BaSrAsSbO6 (Cm) by AFQMC → crystal binding energy relative to isolated atoms 4.720 eV atom⁻¹